Computed values

1. trigonal Ni₂TaP₂ [P3̄m1]: HSE06 (remark: doubtful: it includes the strain energy of another functional's geometry) formation enthalpy -0.71 eV/atom